DFT results

Task: estimate the DFT-PBEsol result for the band of the Mo-N stretch of N bonded to C and Mo (mixed with the rock of CH3 bonded to C; C-N stretch of N bonded to C and Mo; one mode per cell) at the reacting site after the step O-H* + Mo(NtBu)2(NMe2)2 → O-Mo(NtBu)2(NMe2)* + HNMe2 on alpha-cristobalite SiO2 (101) surface carrying 4.9 × 10¹⁴ single silanols/cm² (1.6 nm² cell) (remark: the product may have lower forms).
Answer: d_avg of the bonds involved in the stretching mode 1.783 Å

Task: estimate the rev-vdW-DF2 result for the band of the Si-H stretch of SiH3 bonded to Ge (2 modes per cell) at the reacting site after the step SiH4(g) → SiH3* + H* (at two bonded surface atoms (bare Ge and bare Ge)) on (110)-oriented silicon with hydrogen surface termination outside the reaction site (1.3 nm² cell) (remark: the product may have lower forms).
Answer: d_avg of the bonds involved in the stretching mode 1.497 Å